Task: estimate the CCSD(T)//ωB97X-D3(BJ) result for electron attachment to an isolated ZrO(OH) molecule with dissociation into neutral ZrO and the OH⁻ anion (remark: not checked against measurements; a ground state's spin is unsure).
Answer: thermochemical threshold energy at 0 K 3.33 eV

Q: What does r2SCAN+rVV10//rev-vdW-DF2 give for MoO₃* dissociation to MoO₂* + O* at the (321) surface of molybdenum (remark: this method puts whole depositions too far uphill)?
A: The reaction energy (each species adsorbed separately) is -1.06 eV.

Q: What does RPBE give for Ti at the coincidence interface of Rh(111) with Ti-terminated TiN(111) (one solute atom per 1.00 nm², matched at 16:13 surface cells, rotated by 13.9°, TiN strained by -0.4% and -0.4%) (remark: the same calculation in r2SCAN missed its lab check; an idealized interface, with no sites tried inside the TiN; the conductor would break within itself first)?
A: The Rice-Wang change in the work of separation per solute atom (negative if embrittling) (solute on the Rh fracture surface) is -0.41 eV.

Q: What does PBEsol give for perovskite CaTiO3 with 3 Zr for Ti in 8 formula units (one quasi-random cell, stress-free, space group P1, pseudocubic axes a ≤ b ≤ c, single domain at 0 K and fixed strain) (remark: the same calculation in r2SCAN+rVV10 missed its lab check; the cell is polar, so this may be a frozen ferroelectric's response; r2SCAN+rVV10 overestimates undoped CaTiO3's permittivity)?
A: The lowest principal static permittivity is 48.2, the middle principal static permittivity is 71.2 and the highest principal static permittivity is 84.3.